First-principles data

1. YNi<sub>2</sub>Al<sub>2</sub> (No. 139), (100) face, 3.9 Å film: HSE12s+SOC density of states N(E) averaged over approximately E<sub>F</sub> ± 0.2 eV 0.927 states/eV per atom
2. tin monosulfide (No. 87), (110) face, 11.8 Å film: HISS (remark: doubtful: it includes the strain energy of another functional's geometry) surface energy 0.08 J m-2
3. W5Ir4Ni (P4/mmm), (110) surface, 3.9 Å film: DFT (PBEsol) (remark: doubtful) density of states N(E) averaged over approximately E<sub>F</sub> ± 0.2 eV 0.883 states/eV per atom
4. Pt<sub>2</sub>Ni<sub>3</sub> (No. 139), (110) face, 5.7 Å film: PET-OMat-S (machine-learned potential) surface energy 2.14 J m-2
5. TiCrC (No. 160), (11-20) face, 8.9 Å film: DFT (PBEsol) work function 3.40 eV
6. V<sub>3</sub>Al (No. 65), (010) face, 6.4 Å film: DFT (PBEsol) surface energy 2.17 J m-2
7. IrRh (Pmmn), (110) surface, 11.0 Å film: rev-vdW-DF2 density of states N(E) averaged over approximately E<sub>F</sub> ± 0.2 eV 1.290 states/eV per atom
8. Mg2Y3Au3In (Amm2), (010) surface, 19.5 Å film: TASK work function 3.17 eV
9. Co3Cu (R-3m), (11-20) surface, 7.4 Å film: HISS (remark: doubtful: the cells may be in different spin or electronic states, so their differences needn't come from the stated change) density of states N(E) averaged over approximately E<sub>F</sub> ± 0.2 eV 0.168 states/eV per atom, spin polarisation near the Fermi level 46.42 %, largest atomic spin magnetic moment 2.320 Bohr magnetons
10. W<sub>3</sub>SeS<sub>5</sub> (No. 8): rev-vdW-DF2 mean atomic volume 18.4 Å3/atom
11. AuGaSe2 (P42/m), neutral Au-on-Se antisite, 32-atom cell: TASK M<sub>tot</sub> per cell 1 Bohr magnetons, largest atomic spin magnetic moment 0.119 Bohr magnetons
12. AgAl (No. 123), (100) face, 12.8 Å film: EAM (force field) surface energy 1.09 J m-2
13. K<sub>2</sub>WO<sub>3</sub>S (No. 12): HSE06 hybrid DFT length of lattice vector a 13.05 Å, cell parameter along the b axis 6.236 Å, unit-cell edge length c 7.797 Å
14. CoNi (No. 187), (11-20) face, 3.7 Å film: DFT (PBEsol) magnetic moment 1.35 Bohr magnetons per atom
15. Mg<sub>5</sub>Zn (No. 187), (11-20) face, 7.8 Å film: DFT-LDA density of states N(E) averaged over approximately E<sub>F</sub> ± 0.2 eV 0.465 states/eV per atom
16. InBr3 (C2/m), sheet, 2 layers: HSE06+D3 VBM depth below vacuum 8.14 eV